{"formula": "gas-phase dissociative ionization e⁻ + In(MeCp)Me → In(MeCp)⁺ + CH3 + 2 e⁻", "xc": "PBE0-D3(BJ)//ωB97X-D3(BJ)", "remark": "not checked against measurements; a structure keeps a stray imaginary mode", "thermodynamic threshold energy at 0 K [eV]": 7.67}